{"formula": "monoclinic Ti8Mo2Os", "sg": "C2/m", "xc": "r2SCAN", "real relative permittivity (n² − k²) at 633 nm": 2.3, "imaginary part of the relative permittivity at 633 nm": 22}
{"formula": "triclinic C13H9N2O3ReS", "sg": "P-1", "xc": "r2SCAN+rVV10 shifted to the HSE06 gap", "n∞": 1.99, "high-frequency dielectric constant": 3.95, "optical constant n at 589 nm": 2.10, "birefringence in the long-wavelength limit": 0.296, "birefringence at a wavelength of 589 nm": 0.352, "energy at which direct absorption first reaches 1 per micrometre [eV]": 2.52}